Simulation summary

crystal	symmetry	functional	volume [Å³ per atom]
CeLuSe2	R-3m	r²SCAN	24.6
Sr2LuPaO6	P2_1/c	r²SCAN	15.2